Computed values

Crystal, Symmetry, Functional, Result
tetragonal ZnNi₁₂Fe₃, P4/mmm, r2SCAN, net moment 1.07 μB per atom
tetragonal CrHf₅Sb₂, I4/mcm, r2SCAN, net moment 0.00 μB per atom
Li5MoO5, C2/m, r2SCAN, energy of formation -2.17 eV per atom
orthorhombic Cu₄Sm₃Ge₄, Immm, r2SCAN, energy of formation -0.68 eV per atom